First-principles data

compound & case & method & remark & result \\
\hline
CH$_2$CCH surface species on NiSi(010) with Ni and Si in the outermost layer (axis lengths b < a < c) & - & rev-vdW-DF2 & - & shortest bond from adsorbate C to surface Si 1.90 Å; shortest bond from adsorbate C to surface Ni 2.16 Å; C-H bond length within the adsorbate 1.10 Å; longest C-C bond length within the adsorbate 1.49 Å \\
adsorbed CCC on Si-terminated Mo$_3$Si(110) & - & rev-vdW-DF2 & - & shortest bond from adsorbate C to surface Si 1.87 Å; shortest bond from adsorbate C to surface Mo 2.14 Å; C-C bond length within the adsorbate 1.32 Å \\
CNH2 adsorbed on Si-terminated C49-TiSi2(021) (axes a < c < b) & - & rev-vdW-DF2 & - & shortest bond from adsorbate C to surface Si 1.83 Å; shortest bond from adsorbate C to surface Ti 2.28 Å; shortest bond from adsorbate N to surface Si 1.99 Å; C-N bond length within the adsorbate 1.50 Å; N-H bond length within the adsorbate 1.03 Å \\
CH3 adsorbed on Si-terminated IrSi(011) (axes b < a < c) precovered with 3.2 (Cp) per nm² & in-plane cell area 1.57 nm² & rev-vdW-DF2 & - & shortest bond from adsorbate C to surface Si 1.90 Å; C-H bond length within the adsorbate 1.10 Å \\
cyclo[CH(SiCl$_3$)CHCHCHCH] on Si-terminated tetragonal MoSi$_2$(112) & - & rev-vdW-DF2 & - & shortest bond from adsorbate C to surface Si 2.00 Å; longest Cl-Si bond length within the adsorbate 2.06 Å; Si-C bond length within the adsorbate 1.86 Å; longest C-C bond length within the adsorbate 1.56 Å \\
C2H4 adsorbed on bare CoSi2(111), ending in a Si-Co-Si trilayer & coverage 0.91 per nm², intact & RPBE & distant slab atoms move, so it may depend on the cell's size & shortest bond from adsorbate C to surface Si 1.97 Å \\
CH2CH adsorbed on Si-terminated NiSi2(111) & - & rev-vdW-DF2 & - & shortest bond from adsorbate C to surface Si 1.87 Å; longest C-H bond length within the adsorbate 1.10 Å; C-C bond length within the adsorbate 1.34 Å \\
C2H4 adsorbed on Si-terminated Mo5Si3(110) & - & rev-vdW-DF2 & - & shortest bond from adsorbate C to surface Si 1.92 Å; C-H bond length within the adsorbate 1.10 Å; C-C bond length within the adsorbate 1.55 Å \\
adsorbed C$_2$H$_5$ on Si-terminated TaSi$_2$(10-12) & - & rev-vdW-DF2 & - & shortest bond from adsorbate C to surface Si 1.93 Å; shortest bond from adsorbate C to surface Ta 2.70 Å; shortest bond from adsorbate H to surface Ta 2.13 Å; longest C-H bond length within the adsorbate 1.14 Å; C-C bond length within the adsorbate 1.53 Å \\
cod adsorbed on Si-terminated PtSi(011) (axes b < a < c) & cod: 1,5-cyclooctadiene & rev-vdW-DF2 & - & shortest bond from adsorbate C to surface Si 1.95 Å; longest C-C bond length within the adsorbate 1.57 Å \\
HCO adspecies on the Si termination of tetragonal WSi$_2$(112) & - & rev-vdW-DF2 & - & shortest bond from adsorbate C to surface Si 1.90 Å; shortest bond from adsorbate O to surface Si 1.73 Å; C-H bond length within the adsorbate 1.11 Å; C-O bond length within the adsorbate 1.40 Å \\
aniline adsorbed on bare β-Si3N4(0001) & undissociated, 0.67 molecules/nm² & r²SCAN+rVV10 & the surface is metastable, as it has a lower form & shortest bond from adsorbate C to surface Si 1.84 Å; shortest bond from adsorbate N to surface Si 1.88 Å; shortest bond from adsorbate C to surface N 1.49 Å; largest change in C-C bond length on adsorption 0.180 Å; largest change in C-N bond length on adsorption 0.071 Å; largest change in N-H bond length on adsorption 0.018 Å \\
Si-terminated HfSi(210) (lattice constants b < c < a) with adsorbed CHNH$_2$ & - & rev-vdW-DF2 & - & shortest bond from adsorbate C to surface Si 1.90 Å; shortest bond from adsorbate C to surface Hf 2.40 Å; shortest bond from adsorbate N to surface Hf 2.27 Å; C-H bond length within the adsorbate 1.11 Å; C-N bond length within the adsorbate 1.47 Å; N-H bond length within the adsorbate 1.02 Å \\
CH3CH2CHC adsorbed on Si-terminated ZrSi2(021) (axes c < a < b) & - & rev-vdW-DF2 & - & shortest bond from adsorbate C to surface Si 1.85 Å; shortest bond from adsorbate C to surface Zr 2.33 Å; longest C-C bond length within the adsorbate 1.53 Å \\
chain-C6 adsorbed on Ru/Si-terminated CsCl-type RuSi(110) & chain-C6: a chain of bare carbon atoms & rev-vdW-DF2 & - & shortest bond from adsorbate C to surface Si 1.88 Å; shortest bond from adsorbate C to surface Ru 2.16 Å; longest C-C bond length within the adsorbate 1.35 Å \\
CH(ads) on (Co,Si)-terminated CoSi(100) (Si precoverage = 13.7 atoms/nm²) & in-plane cell area 1.17 nm² & rev-vdW-DF2 & - & shortest bond from adsorbate C to surface Si 1.90 Å; C-H bond length within the adsorbate 1.10 Å \\
Si-terminated TiSi(210) (lattice constants b < c < a) with adsorbed C$_2$H$_5$ & - & rev-vdW-DF2 & - & shortest bond from adsorbate C to surface Si 1.99 Å; shortest bond from adsorbate C to surface Ti 2.59 Å; shortest bond from adsorbate H to surface Ti 2.06 Å; longest C-H bond length within the adsorbate 1.13 Å; C-C bond length within the adsorbate 1.53 Å \\
CH$_3$C(C)O adsorption on Si-terminated MnP-type RhSi(011), axes ordered b < a < c & - & rev-vdW-DF2 & - & shortest bond from adsorbate C to surface Si 1.77 Å; shortest bond from adsorbate C to surface Rh 2.15 Å; shortest bond from adsorbate O to surface Si 1.74 Å; longest C-C bond length within the adsorbate 1.49 Å; longest C-H bond length within the adsorbate 1.10 Å; C-O bond length within the adsorbate 1.35 Å \\
CH2CH adsorbed on Si-terminated NbSi2(10-12) & - & rev-vdW-DF2 & - & shortest bond from adsorbate C to surface Si 1.83 Å; shortest bond from adsorbate C to surface Nb 2.29 Å; longest C-H bond length within the adsorbate 1.11 Å; C-C bond length within the adsorbate 1.47 Å \\